| crystal | case | method | remark | result |
|---|---|---|---|---|
| slab of Si(111) whose top-layer atoms are each capped with one H | etch step (*Si)GeH3 + H2O(g) → *SiH + GeH3(OH)(g) (H2O breaking the last Ge-Si back bond), 1.15 nm² slab model | HSE06-D3(BJ)//r2SCAN+rVV10 | r2SCAN+rVV10 missed its lab check on barriers | barrier height ΔE‡ above the adsorbed pre-reaction complex 1.81 eV; transition-state energy relative to the separated reactants 1.69 eV; activation energy of the reverse reaction starting from the adsorbed products 1.38 eV; overall reaction barrier, taken as the greatest climb from any state to a later one on the energy profile including desorption 1.81 eV |
| H-passivated Ge(111), one H per top Ge | reaction Ge-H* + SiMe3(NMe2) → Ge-SiMe3* + HNMe2 (ligand exchange on a hydrogen-ended surface), lateral cell area of 1.25 nm² | rev-vdW-DF2//r2SCAN+rVV10 | not checked against measurements | ΔE‡ (from the adsorbed state) 0.99 eV; transition-state energy relative to the separated reactants 0.59 eV; reverse reaction barrier relative to the adsorbed product state 0.97 eV; energetic span of the reaction path, desorption included (largest rise from any state to a later one) 0.99 eV |
| otherwise hydrogen-covered Si0.25Ge0.75(001)-(2×1) surface | reaction SiHCl3(g) → SiHCl2* + Cl* (dissociative adsorption) at the two atoms of one dimer (bare Si and bare Si), lateral cell area of 2.51 nm² | HSE06-D3(BJ)//r2SCAN+rVV10 | r2SCAN+rVV10 missed its lab check on barriers; one random arrangement of the alloy | ΔE‡ (from the adsorbed state) 0.21 eV; transition-state energy relative to the separated reactants -0.35 eV; reverse barrier 2.24 eV; overall energy barrier (largest rise from any state to a later one) 0.21 eV |
| pristine TiN(100) surface | etch step SF6(g) → 2 F (each on 1 Ti) + SF4 (on 1 Ti), where the SF4 is held only through its F, with no bond from its S to the surface (SF6 breaking its S-F bond), A = 1.16 nm² per surface cell | r2SCAN+rVV10 | not checked against measurements; no saddle was found | activation barrier from the start of the path 0.00 eV |
| otherwise clean GaAs(110) | reaction AsH3(g) + CH3* → AsH2* + CH4(g) (exchange with a surface group; the molecule's H atom bonds to the surface group's C atom, and the rest of the molecule stays on the surface) at a surface Ga atom, a neighbouring As bears H, 1.35 nm² cell | rev-vdW-DF2//r2SCAN+rVV10 | not checked against measurements; the barrier may be largely the molecule's release from another site | ΔE‡ (from the adsorbed state) 1.63 eV; transition-state energy relative to the separated reactants 1.07 eV; reverse reaction barrier relative to the adsorbed product state 1.83 eV |
| hydrogenated amorphous silicon nitride (a-SiN:H, 20 at.% H, Si44N62H26 supercell) | reaction Si-N + H2O → Si-OH + H-N of one molecule with one Si-N bond, for one representative 1.8 Å Si–N bond, attacked Si coordinated by 4 N, leaving N by 3 Si, at 113° and 140° to the breaking bond | r2SCAN on r2SCAN+rVV10 geometries | barely checked against measurements; the glass is a bond-switching model; probably about 0.2 eV too low, to judge by coupled cluster on molecules; the attacked bond doesn't fully break | activation barrier ΔE‡ referenced to the molecule's most stable precursor state at the bond 2.21 eV |
| bare (111) face of copper | reaction triazole → C2H2N3* + H* (by C-H scission; triazole = 1,2,4-triazole), slab cell with a surface area of 0.88 nm² | rev-vdW-DF2//r2SCAN+rVV10 | r2SCAN+rVV10 missed its lab check on barriers | barrier height measured from the adsorbed state 1.21 eV; transition-state energy relative to the separated reactants 0.45 eV |
| hydroxylated α-Al2O3(0001) with 15.3 bridging OH/nm² | reaction O-H* + (O)2Hf(NEtMe)2* → (O)3Hf(NEtMe)* + HNEtMe (later ligand exchange; following O-H* + Hf(NEtMe)4 → O-Hf(NEtMe)3* + HNEtMe and then O-H* + O-Hf(NEtMe)3* → (O)2Hf(NEtMe)2* + HNEtMe; the grafted Hf is bonded to two O and one OH of the surface), lateral cell area of 1.37 nm² | rev-vdW-DF2//r2SCAN+rVV10 | r2SCAN+rVV10 missed its lab check on barriers | activation energy Ea 0.05 eV; reverse reaction barrier relative to the adsorbed product state 0.93 eV; energetic span of the reaction path, desorption included (largest rise from any state to a later one) 0.92 eV |